gaseous Ti(OiPr)4
functional: PBE0-D3(BJ)
Ti-O distance (centre to ligand): 1.792 Å
intrinsic atomic orbital charge on the central Ti: 1.48 e
Bader charge on the central Ti: 2.32 e